[DFT (PBEsol)] (110) VCo2Ga3 surface [P4/mmm, tetragonal], 7.9 Å film: mean distance to the nearest neighbour = 2.433 Å, distance between the film's outermost nuclei = 6.436 Å, shortest distance between two atoms = 2.373 Å
[DFT (r2SCAN)] (010) Cu2I3 surface [Cc, monoclinic], 12.3 Å film: mean distance to the nearest neighbour = 2.527 Å, distance between the film's outermost nuclei = 10.66 Å, shortest distance between two atoms = 2.470 Å
[DFT (PBEsol)] Ti3RhPt2, (110) film, about 8 Å thick ({110} on the underlying tetragonal axes), with Pd for the outermost Pt: mean distance to the nearest neighbour = 2.639 Å, height between the outermost atoms = 6.181 Å, distance from a replaced site to the nearest atom of the rest of the film = 2.670 Å
[hybrid DFT (HSE06)] (110) thortveitite-type scandium pyrogermanate surface, 10.3 Å film: mean distance to the nearest neighbour = 1.802 Å, distance between the film's outermost nuclei = 9.485 Å, shortest distance between two atoms = 1.725 Å